optB88-vdW//rev-vdW-DF2 predicts that SiBrCl* → SiCl* + Br* on the Si-terminated tetragonal WSi₂(112) surface (remark: not checked against measurements) has a reaction energy with each species adsorbed separately of -0.26 eV.
B2GP-PLYP-D3(BJ)//ωB97X-D3(BJ) gives the gas-phase reaction e + Pd(CO)₂ → CO⁺ + Pd(CO) + 2e (remark: not checked against measurements) a 0 K thermochemical threshold energy of 15.54 eV.
transition-state theory on HSE06-D3(BJ)//r2SCAN+rVV10 gives the reaction O-H* + Si(nPr)(OMe)3 → O-Si(nPr)(OMe)2* + MeOH (Si(nPr)(OMe)3 = trimethoxy(propyl)silane) on amorphous WO3 with 4.1 OH per nm² (a model of tungsten's native oxide) (1.46 nm² cell, gas at 10 Pa) (remark: r2SCAN+rVV10 missed its lab check on sticking probabilities; a higher saddle may lie on the way; an upper limit; no saddle was found; one patch of a glass that a learned potential made) a log10 of the probability of reaction per gas-surface collision at 250 °C of 0.0.
B2GP-PLYP-D3(BJ)//ωB97X-D3(BJ) gives electron-impact cracking of AlBrI₂ gas to AlBrI⁺ + I + 2e⁻ (remark: not checked against measurements) a 0 K thermochemical threshold energy of 10.66 eV.
r2SCAN+rVV10 gives perovskite-type LaAlO₃ ((111) layer biaxially strained by +2%, R3̄c space group) (remark: not checked against measurements) an O character of the VBM of 0.95, a CBM La fraction of 0.87 and a CBM O fraction of 0.13.
r2SCAN+rVV10 predicts that the band of the antisymmetric N-H stretch of weakly hydrogen-bonded NH2 bonded to Si (7 modes per cell) at the reacting site before the step N-H* + HfCl4 → N-HfCl3* + HCl on α-cristobalite SiO₂(101) slab bearing 4.9 NH₂ per square nanometer of surface (slab model with a cell area of 1.6 nm²) (remark: such values missed their lab check in r2SCAN+rVV10; one of several forms of this termination) has a harmonic vibrational frequency of the band's lowest mode of 3574 cm⁻¹ and a maximum harmonic wavenumber among the band's modes of 3609 cm⁻¹.
scalar-relativistic r2SCAN predicts that the isolated neutral Rb–Pb diatomic system (lowest electronic state found, unrestricted calculation) has a net number of unpaired spins at a separation of 1.4 Å of 1, a net number of unpaired spins at a separation of 1.5 Å of 1, a net number of unpaired spins at a separation of 1.6 Å of 1, a net number of unpaired spins at a separation of 1.8 Å of 1, a net number of unpaired spins at a separation of 2 Å of 1 and a net number of unpaired spins at a separation of 2.2 Å of 1.
DFT-HSE06 gives Ge dangling-bond defect of the Ge_2O≡Ge type near the interface of Al₂O₃ on Ge(001) (0.9 Å into the Ge from interface 1, the upper (001) face of Ge against Al2O3, total charge +1, reaction: Ge-H + H in a bond of the channel → bare Ge + H2) (remark: one path at one site in one model; the bonds that change differ from those named; not checked against measurements) a forward energy barrier of 0.92 eV.